## gaseous SnCl(NMe2), name: chloro(dimethylamido)tin
binary-encounter-Bethe (BEB) theory on Hartree-Fock orbitals with an ωB97M-V threshold results
remark: not checked against measurements
electron-impact ionization rate coefficient (Maxwellian electrons, kT = 2 eV): 6.2e-16 m³/s
electron-impact ionization rate coefficient (Maxwellian electrons, kT = 3 eV): 4.2e-15 m³/s
electron-impact ionization rate coefficient (Maxwellian electrons, kT = 5 eV): 2.4e-14 m³/s

## gaseous BMe2(O2CH), name: (formato)dimethylborane
binary-encounter-Bethe (BEB) theory on G0W0 levels//ωB97X-D3(BJ) results
remark: not checked against measurements
electron-impact ionization rate coefficient (Maxwellian electrons, kT = 2 eV): 1.4e-16 m³/s
electron-impact ionization rate coefficient (Maxwellian electrons, kT = 3 eV): 1.6e-15 m³/s
electron-impact ionization rate coefficient (Maxwellian electrons, kT = 5 eV): 1.3e-14 m³/s
electron-impact ionization rate coefficient (Maxwellian electrons, kT = 10 eV): 7.9e-14 m³/s

## gaseous Pt(CO)2(NCMe), name: (acetonitrile)dicarbonylplatinum
binary-encounter-Bethe (BEB) theory on G0W0 levels//ωB97X-D3(BJ) results
remark: not checked against measurements
electron-impact ionization rate coefficient (Maxwellian electrons, kT = 2 eV): 6.1e-16 m³/s
electron-impact ionization rate coefficient (Maxwellian electrons, kT = 3 eV): 4.4e-15 m³/s
electron-impact ionization rate coefficient (Maxwellian electrons, kT = 5 eV): 2.6e-14 m³/s
electron-impact ionization rate coefficient (Maxwellian electrons, kT = 10 eV): 1.3e-13 m³/s

## gaseous TeH(NEt2), name: (diethylamido)hydridotellurium
binary-encounter-Bethe (BEB) theory on G0W0 levels//ωB97X-D3(BJ) results
remark: not checked against measurements
electron-impact ionization rate coefficient (Maxwellian electrons, kT = 2 eV): 1e-15 m³/s
electron-impact ionization rate coefficient (Maxwellian electrons, kT = 3 eV): 6.4e-15 m³/s
electron-impact ionization rate coefficient (Maxwellian electrons, kT = 5 eV): 3.5e-14 m³/s
electron-impact ionization rate coefficient (Maxwellian electrons, kT = 10 eV): 1.6e-13 m³/s